{"formula": "Cl-doped Σ5 (001) twist grain boundary in bcc Mo", "case": "replacing molybdenum 0.2 Å from the grain-boundary plane, one solute atom for every 0.99 nm²", "xc": "DFT-r2SCAN", "remark": "this method missed its lab check", "segregation energy from a substitutional site in bulk Mo (negative if bound) [eV]": -2.11}